First-principles data

compound	space group	method	ΔE$_f$ [eV/atom]
CuAu-ordered InGaP2	P-4m2	r²SCAN+rVV10	-0.41